Calculated properties

compound	symmetry	case	method	electronic density of states near the Fermi level (within about 0.2 eV) [states/eV per atom]	average in-plane stress (tensile positive) [GPa]
tetragonal InGaSe2 (indium gallium selenide)	P4/mmm	+4.5% (001) biaxial strain	SCAN	0.365	2.567